Crystal	Case	Theory	Remark	Result
(Al, W)-codoped t-ZrO2 (P42/nmc) with dopants on 6.25% and 3.12% of cation sites, respectively	stress-free, one quasi-random Zr29Al2WO64 cell	LDA	not checked against measurements; the tetragonal cell is distorted, and is tetragonal only on average	calculated band gap (counting any defect levels) 2.91 eV
rutile-phase TiO2 containing 2 La in place of Ti and 1 vacant O site per 8 formula units	lowest arrangement found, stress-free, space group P1	DD-PBE0 on r2SCAN+rVV10 geometries	not checked against measurements; the rutile cell is probably only metastable; the rutile cell is partly reconstructed	calculated band gap 4.54 eV
tetragonal (P42/nmc) ZrO2 with Si on 12.5% of the cation sites, with the dopants filling adjacent cation planes in turn, normal to the polar phase's b axis	stress-free, Zr28Si4O64 cell	PBEsol	not checked against measurements	calculated band gap (counting any defect levels) 3.84 eV
tetragonal (P42/nmc) ZrO2 with La on 6.25% of the cation sites and compensating vacancies on 1.56% of the O sites	stress-free, one quasi-random Zr30La2O63 cell	HSE06 on r2SCAN+rVV10 geometries	not checked against measurements	calculated band gap (counting any defect levels) 5.50 eV
wurtzite Al0.83Sc0.17N doped with 12.5% Y on the cation sites	stress-free, one quasi-random Al34Sc8Y6N48 cell	HSE06 on r2SCAN+rVV10 geometries	this method missed its lab check	calculated band gap (counting any defect levels) 4.47 eV
rutile TiO2 with 2 Y for Ti and 1 O vacancy in 8 formula units	lowest arrangement found, (110) film at 0% biaxial strain, space group Imm2	DD-PBE0 on r2SCAN+rVV10 geometries	not checked against measurements; for one orientation of the dopants	calculated band gap 4.26 eV
P21/c phase of HfO2	clamped to the polar phase's (111) plane at -2% biaxial strain, in its own lowest orientation	r2SCAN+rVV10	not checked against measurements; the monoclinic phase is strongly distorted	calculated band gap 5.09 eV
indium-doped wurtzite AlN, 25% of cation sites, column-ordered along the c direction	stress-free, Al36In12N48 cell	HSE06	this method missed its lab check	calculated band gap (counting any defect levels) 3.61 eV
wurtzite AlN doped with 33.3% Gd on the cation sites	(0001) film at -2% biaxial strain, one quasi-random Al32Gd16N48 cell, lowest unconstrained path found for polarization reversal in 48 formula units	HSE06 on r2SCAN+rVV10 geometries	4f levels left out	calculated band gap (at the transition state) 3.75 eV
Dy-doped monoclinic HfO2 (P21/c) with Dy on 18.8% of cation sites and charge-compensating vacancies on 4.69% of O sites	stress-free, one quasi-random Hf26Dy6O61 cell	HSE06	not checked against measurements; 4f levels left out	calculated band gap (counting any defect levels) 5.40 eV
antipolar Pbca-Hf0.5Zr0.5O2 with 6.25% of the host cations replaced by cerium	clamped to the polar phase's (111) plane at 0% biaxial strain, in its own lowest orientation, one quasi-random Hf15Zr15Ce2O64 cell	r2SCAN+rVV10	not checked against measurements	calculated band gap (counting any defect levels) 2.51 eV
(Lu, Ta)-codoped t-HfO2 (P42/nmc) with dopants on 6.25% and 6.25% of cation sites, respectively	stress-free, one quasi-random Hf28Lu2Ta2O64 cell	r2SCAN+rVV10	not checked against measurements; the tetragonal cell is distorted, and is tetragonal only on average	calculated band gap (counting any defect levels) 4.29 eV
antipolar orthorhombic (Pbca) ZrO2 with Ba on 3.12% of the cation sites and compensating vacancies on 1.56% of the O sites	clamped to the polar phase's (111) plane at -1% biaxial strain, in its own lowest orientation, one quasi-random Zr31BaO63 cell	HSE06 on r2SCAN+rVV10 geometries	not checked against measurements	calculated band gap (counting any defect levels) 5.34 eV
cubic rocksalt (B1) GaN doped with zirconium on 18.8% of the cation sites, charge-balanced by vacancies on 6.25% of the cation sites	stress-free, one quasi-random Ga36Zr9N48 cell	HSE06 on r2SCAN+rVV10 geometries	this method missed its lab check	calculated band gap (counting any defect levels) 2.96 eV
wurtzite GaN doped with 8.33% Y on the cation sites	(0001) film at +1% biaxial strain, one quasi-random Ga44Y4N48 cell, uniform polarization reversal through the layered hexagonal structure	HSE06 on r2SCAN+rVV10 geometries	-	calculated band gap (at the transition state) 2.91 eV
wurtzite AlN doped with 33.3% La on the cation sites	(0001) film at +3% biaxial strain, one quasi-random Al32La16N48 cell	PBEsol	the same calculation in HSE06 missed its lab check	calculated band gap (counting any defect levels) 1.66 eV
rutile TiO2 codoped with 2 Al_Ti and 2 Sb_Ti per 8 f.u.	lowest arrangement found, stress-free, space group Cmmm	HSE06 on r2SCAN+rVV10 geometries	not checked against measurements	calculated band gap 3.28 eV
Mg and Ta co-doped wurtzite AlN (25% and 12.5% of cation sites, respectively)	(0001) film at -1% biaxial strain, one quasi-random Al30Mg12Ta6N48 cell	HSE06 on r2SCAN+rVV10 geometries	this method missed its lab check	calculated band gap (counting any defect levels) 2.71 eV
wurtzite GaN with Zn on 33.3% of the cation sites and Ta on 16.7% of the cation sites	stress-free, one quasi-random Ga24Zn16Ta8N48 cell	LDA	the same calculation in HSE06 missed its lab check	calculated band gap (counting any defect levels) 1.00 eV
(Sc, Nb)-codoped t-ZrO2 (P42/nmc) with dopants on 3.12% and 3.12% of cation sites, respectively	stress-free, one quasi-random Zr30ScNbO64 cell	HSE06	not checked against measurements	calculated band gap (counting any defect levels) 5.08 eV
polar orthorhombic (Pca2_1) HfO2, Gd on 6.25% of cation sites, Ce on 3.12% of cation sites, compensating O vacancies on 1.56% of O sites	stress-free, one quasi-random Hf29Gd2CeO63 cell, lowest unconstrained path found for polarization reversal in 32 formula units	HSE06 on r2SCAN+rVV10 geometries	4f levels left out	calculated band gap (at the transition state) 3.95 eV
layered hexagonal (held flat) GaN with Gd on 25% of the cation sites	stress-free, one quasi-random Ga36Gd12N48 cell	HSE06 on r2SCAN+rVV10 geometries	this method missed its lab check; 4f levels left out	calculated band gap (counting any defect levels) 2.10 eV
gallium-doped Hf0.5Zr0.5O2 in the polar Pca2_1 phase, Ga on 6.25% of cation sites with compensating V_O on 1.56% of O sites	(001) film at -3% biaxial strain, one quasi-random Hf15Zr15Ga2O63 cell, uniform polarization reversal with oxygen crossing the cation planes, through Pbcm	HSE06 on r2SCAN+rVV10 geometries	-	calculated band gap (at the transition state) 4.95 eV
Ruddlesden–Popper Ba3Sn2O7	-	HSE06 on r2SCAN+rVV10 geometries	-	calculated band gap 3.64 eV
rutile TiO2	(110) film strained 25% of the way to the lattice of RhO2, space group Ima2	HSE06 on r2SCAN+rVV10 geometries	not checked against measurements; its symmetry isn't settled	calculated band gap 3.39 eV
polar orthorhombic (Pca21) HfO2 with Ce on 12.5% of the cation sites, with the dopants filling adjacent cation planes in turn, normal to the polar phase's b axis	stress-free, Hf28Ce4O64 cell, uniform polarization reversal through the tetragonal structure	HSE06 on r2SCAN+rVV10 geometries	-	calculated band gap (at the transition state) 4.05 eV
polar orthorhombic (Pca21) Hf0.5Zr0.5O2 with C on 6.25% of the cation sites	stress-free, one quasi-random Hf15Zr15C2O64 cell	HSE06	not checked against measurements	calculated band gap (counting any defect levels) 5.44 eV
La-doped zinc-blende Al0.67Sc0.33N (2.08% of cations replaced)	stress-free, one quasi-random Al31Sc16LaN48 cell	r2SCAN	the same calculation in HSE06 missed its lab check	calculated band gap (counting any defect levels) 2.83 eV
wurtzite GaN doped with 16.7% Gd on the cation sites	(0001) film at -3% biaxial strain, one quasi-random Ga40Gd8N48 cell, lowest unconstrained path found for polarization reversal in 48 formula units	HSE06 on r2SCAN+rVV10 geometries	4f levels left out	calculated band gap (at the transition state) 2.90 eV
anatase TiO2 supercell of 8 formula units with 2 Ti replaced by Al and 1 O vacancy	one quasi-random cell, stress-free, space group P-1	HSE06 on r2SCAN+rVV10 geometries	not checked against measurements; the anatase cell is partly reconstructed	calculated band gap 4.42 eV
rock salt Al0.83Sc0.17N with In on 12.5% of the cation sites	stress-free, one quasi-random Al34Sc8In6N48 cell	PBEsol	the same calculation in HSE06 missed its lab check	calculated band gap (counting any defect levels) 2.20 eV
Pca2_1 Hf0.5Zr0.5O2:Y with 6.25% Y on the cation sublattice and 1.56% compensating plus 1.56% uncompensated V_O on the O sublattice	stress-free, one quasi-random Hf15Zr15Y2O62 cell	LDA	not checked against measurements	calculated band gap (counting any defect levels) 1.05 eV